First-principles data

With PET-OMat-S (machine-learned potential), we obtain for Te_Se in ordered Mg0.5Cd0.25Hg0.25Se (I-42m) (substitution level 1/16) a substitutional energy of 0.55 eV.
With AM05, we obtain for Lu_Y in Y2CuAs2 (P63/mmc) (substitution level 1/12) (remark: doubtful: it includes the strain energy of another functional's geometry) a substitutional energy of 0.32 eV.
Calculations on Ga_Al (site 2 of 3) in ordered In0.5Al1.5BAs3 (P1) (substitution level 1/6) with GGA-PBEsol yield a substitutional energy of 0.24 eV.
With r²SCAN, we obtain for Cu_Pt (site 1 of 3) in PtPdSi (Pm) (substitution level 1/12) a substitutional energy of 1.02 eV.
With PET-OMat-S+D3(BJ) (machine-learned potential), we obtain for Cd_Tl in a sheet of CaTlI3 (substitution level 1/6) a substitutional energy of 1.35 eV.
With SevenNet-0 (machine-learned potential), we obtain for Ni_Cr in CrMnRh4Al2 (P4/mmm) (substitution level 1/4) a substitutional energy of 0.44 eV.
With r²SCAN, we obtain for Tl_Ga in Mg6ZnGa (I4/mmm) (substitution level 1/5) a substitutional energy of 0.42 eV.
With HSE, we obtain for Cu_Ni in TiRuNiAl (F-43m) (substitution level 1/8) a substitutional energy of 0.79 eV.
Calculations on Si_Ga (site 2 of 2) in InGa2Al3Sb6 (Cm) (substitution level 1/6) with r²SCAN (remark: doubtful) yield a substitutional energy of 1.42 eV.
Calculations on Cd_Al in Ti3AlC (R-3m) (substitution level 1/7) with r2SCAN+SOC (remark: doubtful: it includes the strain energy of another functional's geometry) yield a substitutional energy of 0.56 eV.
With GGA-PBEsol, we obtain for Cd substituting for Pd in Pd3AuSn2Sb6 (R-3) (1 in 6) a substitutional energy of 1.61 eV.
Calculations on Nb_Zr (8-fold site) in Zr5Si3N (P63/mcm) (substitution level 1/20) with GGA-PBEsol yield a substitutional energy of -0.04 eV.